Simulation summary

initially clean Al(111) surface with F at a coverage of 29.0 × 10¹⁴ cm⁻², recoil ejection of F from the surface, topmost F, bonded to 2 Al atoms of the slab, initial velocity along the outward normal, 0.83 nm² supercell, T = 0 K; r2SCAN molecular dynamics (remark: not checked against measurements); estimated asymptotic outward kinetic energy of F for an initial recoil energy of 11.44 eV: 1.68 eV